| Compound | Symmetry | Case | Method | Remark | Result |
|---|---|---|---|---|---|
| spinel MgIn2S4 | - | indium-site vacancy (V_In) | HSE06 hybrid DFT | further charges may be stable | trap level Et − Ev (+/3+) 0.71 eV; trap depth Ec − Et (+/3+) 2.04 eV; trap level Et − Ev (-/+) 1.46 eV; trap depth Ec − Et (-/+) 1.29 eV; trap level Et − Ev (3-/-) 1.80 eV; trap depth Ec − Et (3-/-) 0.95 eV |
| orthorhombic TmAgSe2 | #19 | silver-site vacancy (V_Ag) | HSE06 hybrid DFT | 4f levels left out | trap level Et − Ev (-/0) 0.03 eV; trap depth Ec − Et (-/0) 2.02 eV |